{"formula": "cubic YAuAgAl", "sg": "F4̄3m", "xc": "revTPSS", "ΔH_f [eV per atom]": -0.5}
{"formula": "tetragonal Ca₃Ag₂Al", "sg": "P4/mmm", "xc": "DFT (r2SCAN)", "ΔH_f [eV per atom]": -0.3}
{"formula": "hexagonal Ca₃Mg₃Ga₂", "sg": "P6̄2m", "xc": "PET-OMAD-S (machine-learned potential)", "ΔH_f [eV per atom]": -0.2}
{"formula": "triclinic CuAg₃Ge₂S₄Te₂", "sg": "P1", "xc": "DFT (r2SCAN)", "ΔH_f [eV per atom]": -0.3}
{"formula": "ZrVSe2Te2", "sg": "P3m1", "xc": "DFT (LDA)", "ΔH_f [eV per atom]": -0.8}
{"formula": "SnCdSeTe", "sg": "P4mm", "xc": "MS1", "ΔH_f [eV per atom]": -0.3}
{"formula": "triclinic Mg₄Cd₂TeSe₅", "sg": "P1", "xc": "PET-OMAD-S (machine-learned potential)", "ΔH_f [eV per atom]": -0.9}
{"formula": "trigonal ordered RuSi₀.₅Ge₁.₅", "sg": "P3m1", "xc": "TPSS", "ΔH_f [eV per atom]": 0.1}
{"formula": "cubic RhPtAl₂", "sg": "Fm3̄m", "xc": "mBEEF", "ΔH_f [eV per atom]": -1.2}
{"formula": "Pb2ZnSnSe4", "sg": "R-3m", "xc": "DFT (r2SCAN)", "ΔH_f [eV per atom]": -0.5}
{"formula": "Pt4Cu", "sg": "I4/mmm", "xc": "hybrid DFT (HSE06)", "ΔH_f [eV per atom]": -0.1}
{"formula": "rhombohedral HgInSbSe", "sg": "R3m", "xc": "hybrid DFT (HSE06)", "remark": "doubtful: it includes the strain energy of another functional's geometry", "ΔH_f [eV per atom]": -0.3}
{"formula": "orthorhombic BaScCuS₃", "sg": "Cmcm", "xc": "DFT (r2SCAN)", "ΔH_f [eV per atom]": -1.9}
{"formula": "trigonal BaFeZnF₆", "sg": "P312", "xc": "hybrid DFT (HSE06)", "ΔH_f [eV per atom]": -3.0}
{"formula": "rhombohedral InAgSSe", "sg": "R3̄m", "xc": "DFT (r2SCAN)", "ΔH_f [eV per atom]": -0.5}
{"formula": "tetragonal Cu₂AlBSe₄", "sg": "I4̄", "xc": "DFT (r2SCAN)", "ΔH_f [eV per atom]": -0.5}
{"formula": "TiNbSn2As2", "sg": "P4mm", "xc": "SevenNet-0 (machine-learned potential)", "ΔH_f [eV per atom]": -0.2}
{"formula": "SrGeP2O8", "sg": "C2/m", "xc": "r2SCAN+D3(BJ)-ATM", "remark": "doubtful: it includes the strain energy of another functional's geometry", "ΔH_f [eV per atom]": -2.6}
{"formula": "cubic ordered NbW₀.₅Mo₀.₅", "sg": "Fm3̄m", "xc": "SevenNet-0 (machine-learned potential)", "ΔH_f [eV per atom]": -0.2}
{"formula": "monoclinic ZrMoTi₂Si₄", "sg": "Pm", "xc": "optPBE-vdW", "ΔH_f [eV per atom]": -0.6}
{"formula": "tetragonal FeRu₃Cu₂Al₆", "sg": "I4mm", "xc": "hybrid DFT (HSE06)", "ΔH_f [eV per atom]": -0.6}
{"formula": "Ca2AuN", "sg": "R-3m", "xc": "WC", "ΔH_f [eV per atom]": -1.0}
{"formula": "tetragonal CsKLi₂Te₂", "sg": "P4mm", "xc": "DFT-PBEsol", "ΔH_f [eV per atom]": -1.1}
{"formula": "monoclinic SrLaO₄", "sg": "Cm", "xc": "MACE-MPA-0 (machine-learned potential)", "ΔH_f [eV per atom]": -2.6}
{"formula": "monoclinic ordered Ge₀.₈₇₅Sn₀.₁₂₅", "sg": "Cm", "xc": "DFT (r2SCAN)", "ΔH_f [eV per atom]": 0.0}
{"formula": "Be5Zr", "sg": "P6/mmm", "xc": "hybrid DFT (HSE06)", "ΔH_f [eV per atom]": -0.3}
{"formula": "monoclinic HfMoTi₂Si₄", "sg": "Pm", "xc": "AM05", "ΔH_f [eV per atom]": -0.7}
{"formula": "rhombohedral NaAsTe₂", "sg": "R3m", "xc": "PET-MAD-S 1.6+D3(BJ) (machine-learned potential)", "ΔH_f [eV per atom]": -0.4}
{"formula": "NaLiZnSeS", "sg": "Cm", "xc": "hybrid DFT (HSE06)", "ΔH_f [eV per atom]": -1.2}
{"formula": "orthorhombic TiTaW₄", "sg": "Cmmm", "xc": "PET-OMAD-S (machine-learned potential)", "ΔH_f [eV per atom]": -0.1}
{"formula": "monoclinic PbSnSSe", "sg": "P2₁/m", "xc": "hybrid DFT (HSE06)", "ΔH_f [eV per atom]": -0.5}
{"formula": "orthorhombic ordered Ga₀.₅Al₀.₅P", "sg": "Pmm2", "xc": "AM05", "remark": "doubtful: it includes the strain energy of another functional's geometry", "ΔH_f [eV per atom]": -0.5}